Calculated properties

GaB2P2Sb (P3m1), at 10 GPa / AK13 / theoretical smallest direct gap 0.747 eV
2H-Si, -0.75% biaxial strain in the (0001) plane / DFT-PBEsol / theoretical smallest direct gap 1.096 eV; vs experimental value: unstrained Si (Fd-3m): smallest direct gap = 3.5 eV (single crystal, approximate)